Computed values

1. RhAl [Pm-3m], Mn migration by the vacancy mechanism, on Rh's site, paired with a vacancy of Rh, rich limits set by the pure elements or spontaneous vacancies, ignoring other compounds: optB86b-vdW on r²SCAN geometries (remark: the same calculation in r2SCAN missed its lab check; an upper bound; diffusion in real samples may be far faster) activation energy of diffusion with equilibrium vacancies (Rh-rich) 4.98 eV, activation energy of diffusion with equilibrium vacancies (Al-rich) 3.25 eV